DFT results

[r2SCAN+rVV10] Fm-3m Au(111) on Fm-3m Co(111): work of separation (WoS) = 3.01 J m-2, shortest nearest-neighbour distance across the interface = 2.53 Å, contact potential Vc = 0.09 eV
[r2SCAN+rVV10] Ru (0001)/TaC (100): work of separation (WoS) = 3.41 J m-2, shortest nearest-neighbour distance across the interface = 2.04 Å, contact potential Vc = 1.64 eV
[r2SCAN with HSE06 band edges] TiGa3 on 6H-SiC(0001) (remark: this method failed its lab check): φBn = 1.00 eV, φBp = 1.91 eV
[DFT-HSE06] O interstitial at the WSi2(110)/Si(001) interface, incorporated dose: 1.12x10^14 at/cm2 (remark: another sort of site lies lower; an idealized interface; the same calculation in r2SCAN failed its lab check): energy difference, interstitial in the Si interior minus principal interface site = 0.67 eV, ΔE (interface interstitial minus main interface site) = 0.00 eV, ΔE (interstitial in WSi2 interior minus main interface site) = 4.48 eV
[DFT-HSE06] Si→Te substitution at the NiSi2(001)/Si(001) junction interface, incorporated dose: 1.69x10^14 at/cm2 (remark: a lone dopant may differ; an idealized interface; the same calculation in r2SCAN failed its lab check): site energy w.r.t. the main interface site (substitutional, bulk-like Si) = 0.13 eV, energy for Si-site substitution in the third atomic layer of Si with respect to the main interfacial site = 0.13 eV, energy at the substitutional site in the second Si atomic layer relative to the main interface site = 0.05 eV, relative total energy with the impurity replacing an interfacial Si atom, main interface site as zero = 0.00 eV, energy for Si-site substitution in the NiSi2 interior with respect to the main interfacial site = 1.15 eV
[r2SCAN+rVV10] P4/mmm MnAl(001) on Pa-3 RuTe2(100) (remark: this method failed a lab check: work of separation): work of separation (WoS) = 2.06 J m-2
[DFT-r2SCAN] largely disordered MgPt/a-HfO2 (remark: a learned potential made the glass): work function of the metal surface exposed by separating the interface = 3.703 eV, unrelaxed interfacial separation energy per unit area = 3.533 J m-2
[r2SCAN+rVV10] YAg (110)/As2Se3 (010): shortest nearest-neighbour distance across the interface = 2.53 Å, interface dipole (ID) = -1.59 eV
[r2SCAN+rVV10 with HSE06 band edges] monolayer WSeS stacked on monolayer HfSe2 (remark: this method failed a lab check: barrier for holes): ΔEv (HfSe2 relative to WSeS) = 0.031 eV
[r2SCAN+rVV10] Rh2P (111)/Ca5P3O12F (11-20): shortest nearest-neighbour distance across the interface = 2.15 Å, interface dipole (ID) = 1.10 eV
[dielectric-dependent PBE0] amorphous Ga0.6Ge0.4O1.7 on 4H-SiC (remark: a learned potential made the glass): calculated gate dielectric bandgap = 5.678 eV
[r2SCAN+rVV10] MgSiAs2 (110)/MgGeP2 (110): interfacial separation energy per unit area = 1.81 J m-2, smallest atom-to-atom distance between the two slabs = 2.24 Å, interfacial dipole step Δ_dip = 0.02 eV
[r2SCAN+rVV10] hexagonal La (0001)/LaN (100) (remark: this method failed a lab check: work of separation): work of separation (WoS) = 1.45 J m-2
[r2SCAN+rVV10 with HSE06 band edges] Ca(001) on LaOBr(001) (matlockite structure): φBn = 0.42 eV
[r2SCAN with HSE06 band edges] LaH2 on Ge(001) (remark: this method failed its lab check): φBn = 0.26 eV, φBp = 0.39 eV
[r2SCAN+rVV10 with HSE06 band edges] P43212 Cu2S(100) on P-4m2 AlInP2(100) [zincblende (110)]: ΔEv (Cu2S relative to AlInP2) = 0.18 eV, ΔEc (Cu2S relative to AlInP2) = -0.69 eV
[DFT-HSE06] CuGaTe2 (110) grown on AgInSe2 (110) (remark: not checked against measurements): ΔEv (CuGaTe2 relative to AgInSe2) = 0.83 eV, ΔEc (CuGaTe2 relative to AgInSe2) = 1.15 eV
[DFT-r2SCAN] WSi2(110)/Si(111) junction with Ni replacing W at the interface, incorporated dose: 1.95x10^14 at/cm2 (remark: another sort of site lies lower; a lone dopant may differ; an idealized interface; this method failed its lab check): dopant-induced shift of the electron Schottky barrier = 0.02 eV
[DFT-r2SCAN] NbNi3/InP (001) contact: interfacial energy = 0.44 J m-2
[r2SCAN+rVV10] SrPd2 (100)/TiO2 (112) [I41/amd] (remark: this method failed a lab check: work of separation): work of separation (WoS) = 1.33 J m-2
[r2SCAN+rVV10] MgAl2Se4 (0001)/AlAs (110): work of separation (WoS) = 0.17 J m-2, shortest nearest-neighbour distance across the interface = 3.58 Å, interface dipole (ID) = -0.06 eV
[r2SCAN+rVV10] Fe (100)/Ba2ZnN2 (001): shortest nearest-neighbour distance across the interface = 1.91 Å, interface dipole (ID) = 2.87 eV
[HSE06+SOC] CdTe/Zn0.125Cd0.875Te heterostructure, coherently strained to (001)-oriented CdTe: ΔEc (Zn0.125Cd0.875Te relative to CdTe) = 0.034 eV, ΔEv (CdTe relative to Zn0.125Cd0.875Te) = -0.031 eV, calculated bandgap of CdTe = 1.266 eV, calculated bandgap of Zn0.125Cd0.875Te = 1.270 eV
[r2SCAN with HSE06 band edges] V3Pt/GaN (0001) contact (remark: this method failed its lab check): φBn = 0.54 eV, φBp = 2.61 eV
[DFT-HSE06] Y in place of Ni at the interface of NiSi(100) on Si(111), 1.3×10¹⁴ per cm² (remark: another sort of site lies lower; the contact is strongly strained; a lone dopant may differ; an idealized interface; the same calculation in r2SCAN failed its lab check): E_rel (replacing Si, NiSi atomic layer 3, ref. main interface site) = -0.89 eV, energy with respect to the main interfacial site when substituting for nickel in the fourth atomic layer of NiSi = 0.00 eV, energy for Ni-site substitution in the NiSi interior with respect to the main interfacial site = 1.89 eV
[DFT-r2SCAN] Zr5Si3/Si (111) contact, with interfacial As: interfacial energy = 0.54 J m-2
[r2SCAN+rVV10] Os (10-11)/ScAlN2 (110) [wurtzite (10-10)] (remark: this method failed a lab check: work of separation): work of separation (WoS) = 3.13 J m-2
[r2SCAN+rVV10 with HSE06 band edges] Fm-3m NaCl(100) on C2221 BaNb2O6(021): ΔEv (NaCl relative to BaNb2O6) = -0.02 eV, ΔEc (NaCl relative to BaNb2O6) = 2.32 eV
[r2SCAN+rVV10] Fe2B (101)/Ti3AlC (100): work of separation (WoS) = 3.81 J m-2, shortest nearest-neighbour distance across the interface = 1.68 Å, contact potential Vc = -0.16 eV
[r2SCAN+rVV10 with HSE06 band edges] single-layer MoSe2/IrTe2 interface (remark: this method failed a lab check: a barrier's change between two contacts, against spectra): φBn = 0.973 eV, φBp = 0.832 eV
[r2SCAN+rVV10 with HSE06 band edges] RbAlF4 (100) grown on NdNbO4 (110) (remark: 4f levels left out): ΔEv (RbAlF4 relative to NdNbO4) = -3.88 eV, ΔEc (RbAlF4 relative to NdNbO4) = 0.60 eV
[DFT-HSE06] H_i at the TiN(001)/In0.5Ga0.5As(001) interface, incorporated dose: 1.44x10^14 at/cm2 (remark: the contact is strongly strained; an idealized interface; the same calculation in r2SCAN failed its lab check on Si and Ge): ΔE (interstitial in In0.5Ga0.5As interior minus main interface site) = 1.77 eV, ΔE (interface interstitial minus main interface site) = 0.00 eV, ΔE (interstitial in TiN interior minus main interface site) = 2.45 eV